First-principles data

NbReS<sub>2</sub>Te<sub>2</sub> [Imm2]
functional: DFT (PBEsol)
remark: without LO-TO splitting
top zone-centre optical mode: 430 cm^-1

La<sub>2</sub>Ni<sub>2</sub>O<sub>5</sub> [P4<sub>2</sub>/m]
functional: DFT (PBEsol)
remark: without LO-TO splitting
top zone-centre optical mode: 588 cm^-1

Na<sub>2</sub>Li<sub>2</sub>HfO<sub>4</sub> [C2/m]
functional: SevenNet-l3i5+D3(BJ) (machine-learned potential)
remark: without LO-TO splitting
top zone-centre optical mode: 635 cm^-1

TaCo<sub>2</sub>B<sub>4</sub> [Immm]
functional: PET-OMat-S (machine-learned potential)
remark: without LO-TO splitting
top zone-centre optical mode: 796 cm^-1

LaPtGe<sub>2</sub> [Cmcm]
functional: PET-OMAD-S (machine-learned potential)
remark: without LO-TO splitting
top zone-centre optical mode: 231 cm^-1

Zr<sub>3</sub>In<sub>2</sub>Al [P4/mmm]
functional: SevenNet-0 (machine-learned potential)
remark: without LO-TO splitting
top zone-centre optical mode: 276 cm^-1

LaZnRhGe2 [I-4m2]
functional: PET-OMat-S (machine-learned potential)
remark: without LO-TO splitting
top zone-centre optical mode: 205 cm^-1

RhNi3 [Pmmn]
functional: PET-OMat-S (machine-learned potential)
remark: without LO-TO splitting
top zone-centre optical mode: 270 cm^-1

Hf<sub>4</sub>IrAs [P4/mcc]
functional: PET-OMat-S (machine-learned potential)
remark: without LO-TO splitting
top zone-centre optical mode: 226 cm^-1

LaAgCu [C2/m]
functional: PET-OMAD-S (machine-learned potential)
remark: without LO-TO splitting
top zone-centre optical mode: 219 cm^-1

MgCu<sub>2</sub>SiSe<sub>3</sub>Te [Cm]
functional: DFT (PBEsol)
remark: without LO-TO splitting
top zone-centre optical mode: 391 cm^-1

Ni<sub>3</sub>B [I-4]
functional: SevenNet-0 (machine-learned potential)
remark: without LO-TO splitting
top zone-centre optical mode: 503 cm^-1

CuGaOS [P21/c]
functional: SevenNet-0 (machine-learned potential)
remark: doubtful: it relaxed to a cell whose proportions differ from the given one's by over 8%; without LO-TO splitting
top zone-centre optical mode: 685 cm^-1

Nb<sub>2</sub>Rh<sub>5</sub>Pt<sub>5</sub> [C2/m]
functional: DFT (PBEsol)
remark: without LO-TO splitting
top zone-centre optical mode: 221 cm^-1

Mg<sub>2</sub>Au<sub>4</sub>CuSn [R-3m]
functional: PET-OMat-S (machine-learned potential)
remark: without LO-TO splitting
top zone-centre optical mode: 229 cm^-1

NbPd<sub>7</sub> [I4/mmm]
functional: DFT (PBEsol)
remark: without LO-TO splitting
top zone-centre optical mode: 230 cm^-1

Ni<sub>3</sub>In<sub>2</sub> [P6<sub>3</sub>/mmc]
functional: DFT (PBEsol)
remark: without LO-TO splitting
top zone-centre optical mode: 261 cm^-1

Hg2Zn2S3Se [Cm]
functional: Stillinger-Weber (force field)
remark: without LO-TO splitting
top zone-centre optical mode: 426 cm^-1

Hf<sub>2</sub>Ru<sub>6</sub>C [Fm-3m]
functional: PET-OMat-S (machine-learned potential)
remark: without LO-TO splitting
top zone-centre optical mode: 573 cm^-1

Mg<sub>4</sub>Pt<sub>2</sub>GaGe [P-6m2]
functional: DFT (PBEsol)
remark: without LO-TO splitting
top zone-centre optical mode: 329 cm^-1

CsAgBiCl<sub>6</sub> [C2]
functional: SevenNet-0 (machine-learned potential)
remark: without LO-TO splitting
top zone-centre optical mode: 243 cm^-1

Ti2ZnAl3 [P63/mmc]
functional: PET-OMAD-S (machine-learned potential)
remark: without LO-TO splitting
top zone-centre optical mode: 529 cm^-1

Mg<sub>4</sub>In<sub>4</sub>Sn [I4/mmm]
functional: DFT (PBEsol)
remark: without LO-TO splitting
top zone-centre optical mode: 216 cm^-1

LaCu<sub>2</sub>InO<sub>4</sub> [P-3m1]
functional: DFT (PBEsol)
remark: without LO-TO splitting
top zone-centre optical mode: 703 cm^-1

Rb2Au2SeTe [Amm2]
functional: PET-MAD-S 1.6 (machine-learned potential)
remark: without LO-TO splitting
top zone-centre optical mode: 215 cm^-1

Sc<sub>4</sub>Zn<sub>3</sub>Si [R-3m]
functional: DFT (PBEsol)
remark: without LO-TO splitting
top zone-centre optical mode: 308 cm^-1

BaAu<sub>2</sub>VSe<sub>4</sub> [I222]
functional: SevenNet-l3i5 (machine-learned potential)
remark: without LO-TO splitting
top zone-centre optical mode: 285 cm^-1

Au2Cu3In [P-62m]
functional: PET-OMat-S (machine-learned potential)
remark: without LO-TO splitting
top zone-centre optical mode: 194 cm^-1

PdZnIn<sub>4</sub> [P4/mmm]
functional: PET-OMat-S (machine-learned potential)
remark: without LO-TO splitting
top zone-centre optical mode: 153 cm^-1

Sc<sub>2</sub>SbBi [Pbcm]
functional: PET-OMat-S (machine-learned potential)
remark: without LO-TO splitting
top zone-centre optical mode: 254 cm^-1

GeSiS<sub>3</sub> [P2<sub>1</sub>/c]
functional: rVV10
remark: without LO-TO splitting
top zone-centre optical mode: 564 cm^-1

SrNi<sub>2</sub>Si [Pmmn]
functional: PET-OMat-S (machine-learned potential)
remark: without LO-TO splitting
top zone-centre optical mode: 391 cm^-1